ZB GaAs, Mg–B complex (Mg<sub>Ga</sub>–B<sub>Ga</sub>), net charge -1 e / r2SCAN meta-GGA (remark: such values missed their lab check; one k-point can split like atoms by about 0.3 eV) / initial-state As 3d binding-energy shift from the perfect crystal (one atom 1.3 Å from the defect's centre) -0.52 eV / initial-state As 3d binding-energy shift from the perfect crystal (mean over 2 atoms 2.9 Å from the defect's centre) 0.03 eV / initial-state As 3d binding-energy shift from the perfect crystal (mean over 2 atoms 3.3 Å from the defect's centre) -0.76 eV / initial-state As 3d binding-energy shift from the perfect crystal (one atom 4.0 Å from the defect's centre) 0.04 eV / initial-state As 3d binding-energy shift from the perfect crystal (one atom 4.3 Å from the defect's centre) -0.72 eV